compound  functional  remark  net moment of the non-4f electrons [μB per formula unit]  magnetization μ₀M without 4f moments [T]  degree of spin polarisation at the Fermi energy in per cent (4f moments omitted)
orthorhombic NiSmO$_{3}$  DFT-r2SCAN  4f levels left out  1  0.22  100